Computed values

Cd2Zn2Te3Se (R3m) by PW91 (remark: doubtful: it includes the strain energy of another functional's geometry) → energy relative to the composition-weighted average of CdZnTe2 and CdZnSe2 in their R3m forms 32.37 meV/atom